Calculated properties

According to r²SCAN, Zn2Sn3O8 (C2/m) has a κ$_{ph}$,a (300 K, r2SCAN BTE) of 11.93 W/(m K), a κ$_{ph}$(300 K) parallel to b from the Peierls–Boltzmann equation at the r²SCAN level of 21.58 W/(m K), a lattice thermal conductivity along [001] at 300 K obtained by solving the BTE with r2SCAN force constants of 24.00 W/(m K), a κ-weighted median phonon MFP (r2SCAN, BTE, 300 K) of 163.1 nm, an isotopically pure average lattice thermal conductivity at 300 K (r2SCAN, BTE) of 19.14 W/(m K) and a 4ph scattering rate Γ$_{4ph}$ normalised by the total rate for heat-carrying modes at 300 K (BTE with r2SCAN force constants) of 5.2 %.